{"compound": "beta-Ga₂O₃", "system": "Li_Ga–Cl_O, charge +1, spin 1, on the Ga site with 4 O at a mean 1.84 Å and the O site with 3 Ga at a mean 1.91 Å, about Cs symmetry, nucleus: Li with 3 O at 1.78 to 1.84 Å and 1 Cl at 2.24 Å, part of the defect, 1.84 Å from the atom with the most spin", "method": "HSE06 hybrid DFT", "principal ⁷Li hyperfine value (smallest in size) [MHz]": -0.22, "principal ⁷Li hyperfine value (middle in size) [MHz]": -5.38, "principal ⁷Li hyperfine value (largest in size) [MHz]": -6.74}
{"compound": "α-quartz SiO₂", "system": "Liᵢ–Zr_Si, charge 0, spin 1/2, about C2 symmetry, nucleus: Li with 4 O at 1.82 to 2.00 Å and 1 Si at 2.59 Å, part of the defect, 2.91 Å from the atom with the most spin", "method": "HSE06 hybrid DFT", "principal ⁷Li hyperfine value (smallest in size) [MHz]": 8.29, "principal ⁷Li hyperfine value (middle in size) [MHz]": 8.91, "principal ⁷Li hyperfine value (largest in size) [MHz]": 11.1}